Simulation summary

Crystal, Case, Functional, Remark, Density of states within about 0.2 eV of the Fermi level [states/eV per atom], Energy relative to the unstrained cell [meV/atom]
L21 TiFe₂Sn, "+1% biaxial strain in the (001) plane, other dimensions held", PBEsol, doubtful, 0.150, 3.290